First-principles data

* Ga2 O5 Si1 in Pnma, under 9 GPa: r²SCAN electron effective mass m* 0.37 m0